DFT results

With EAM (force field), we obtain for W$_5$Mo (space group No. 12) (+1.2% biaxial strain in the (100) plane) a total energy per atom referenced to zero strain of 7.738 meV/atom and a mean in-plane stress σ$_∥$ (positive = tensile) of 6.431 GPa.